PdBaTe (P-6m2) by DFT (r2SCAN) => Fermi surface complexity factor at 600 K for an electron concentration of 10²⁰ cm⁻³ 3.1, Fermi surface complexity factor at 600 K for a hole concentration of 10²⁰ cm⁻³ 2.1